First-principles data

We ran PBEsol on HSE06 geometries on the (C$_\text{O}$–H$_\text{i}$) defect complex in HfO$_2$ (hafnium oxide) (No. 29) (charge 0, spin 1/2, on the O site with 3 Hf at a mean 2.10 Å, about C1 symmetry, nucleus: Hf with 6 O at 2.04 to 2.22 Å, 1 C at 2.29 Å and 1 H at 2.47 Å, 2.29 Å from the atom with the most spin) (remark: this charge is never the stable one; the electron may be partly the host's own; the isotropic part lacks core polarization) and found that its isotropic ¹⁷⁷Hf hyperfine coupling a is 97.3 MHz and its axial ¹⁷⁷Hf hyperfine coupling b (A∥ = a + 2b) is 14.2 MHz.